DFT results

1. IS4TaTl4 in P63, No. 173: HSE calculated least direct gap 2.80 eV